At the DFT (r2SCAN) level, a complex of vanadium replacing Si and P replacing C in 4H-SiC (4H polytype, charge +1, Cs but nearly C3v symmetry, atom: the defect's P, with 3 Si and 1 V as neighbours) shows a single-atom spring constant k_max along the stiffest direction with all other atoms clamped of 23.3 eV/Å², a second-largest eigenvalue of the single-atom Hessian (all other atoms frozen) of 22.9 eV/Å² and a self-force constant along the softest principal axis with the rest of the lattice frozen of 21.5 eV/Å².